Simulation summary

We ran DFT-HSE06 on Ca on Zr's site next to Ti on Zr's site in monoclinic ZrO2 [P21/c] (charge -1, spin 1/2, about C1 symmetry, nucleus: Ti with 6 O at 1.84 to 2.15 Å, part of the defect, 2.83 Å from the atom with the most spin) (remark: transition-metal guests' couplings missed their lab check; this charge is never the stable one) and found that its isotropic ⁴⁷Ti hyperfine coupling a is 2.14 MHz and its axial ⁴⁷Ti hyperfine coupling b (A∥ = a + 2b) is -0.11 MHz.
When a Ti-on-Ga substitution in zinc-blende GaAs [F-43m] (charge -1, spin 1, about Td symmetry, nucleus: Ti with 4 As at 2.54 Å, part of the defect and with the most spin) is calculated with r2SCAN on HSE06 geometries (remark: transition-metal guests' couplings missed their lab check; much of the isotropic part may be the PAW potential's error; the orbital term is left out, and may be large; in a test radical the isotropic part was over 25% off the all-electron value), the isotropic ⁴⁷Ti hyperfine coupling a is -5.41 MHz.
When the Ti–Zn complex (Ti_Ga–Zn_Ga) in β-Ga2O3 (charge +1, spin 1/2, on the Ga site with 4 O at a mean 1.84 Å and the Ga site with 6 O at a mean 2.00 Å, about C1 symmetry, nucleus: Ti with 6 O at 1.81 to 2.14 Å, part of the defect, 4.65 Å from the atom with the most spin) is calculated with DD-PBE0 on HSE06 geometries (remark: transition-metal guests' couplings missed their lab check), the isotropic ⁴⁷Ti hyperfine coupling a is -0.05 MHz and the axial ⁴⁷Ti hyperfine coupling b (A∥ = a + 2b) is -0.04 MHz.
We ran DD-PBE0 on HSE06 geometries on the Sc–Ti complex (Sc_Hf–Ti_Hf) in monoclinic HfO2 (charge 0, spin 1/2, about C1 symmetry, nucleus: Ti with 7 O at 1.82 to 2.36 Å, part of the defect, 4.23 Å from the atom with the most spin) (remark: transition-metal guests' couplings missed their lab check; a lower, rearranged state exists) and found that its isotropic ⁴⁷Ti hyperfine coupling a is -0.02 MHz and its axial ⁴⁷Ti hyperfine coupling b (A∥ = a + 2b) is -0.04 MHz.